Task: estimate the SCAN+rVV10 result for the (100) MgHgTe2 surface (space group Pmn2_1) (4.6 Å film).
Answer: EA 3.51 eV

Q: What does SCAN+rVV10 give for the (010) PbSn2Te3 surface (space group Immm) (6.3 Å film)?
A: The EA is 3.43 eV.

Task: estimate the LDA result for the (11-20) KNaCu2Te2 surface (space group P-3m1) (8.8 Å film).
Answer: EA 2.98 eV

Q: What does revTPSS give for the (110) rock salt SrPo surface (11.9 Å film)?
A: The EA is 2.71 eV.

Task: estimate the PBEsol result for the (010) Ca2MgSbBi surface (space group Cmc2_1) (8.7 Å film).
Answer: EA 2.98 eV

Task: estimate the PBEsol result for the (100) GaAl4PAs4 surface (space group Imm2) (8.0 Å film).
Answer: EA 4.25 eV

Task: estimate the LDA result for the (010) Ga4N3As surface (space group Cm) (8.4 Å film).
Answer: EA 4.66 eV

Q: What does rVV10 give for a freestanding sheet of Sr2TeBr2 (space group R-3m) (2 layers)?
A: The EA is 3.18 eV.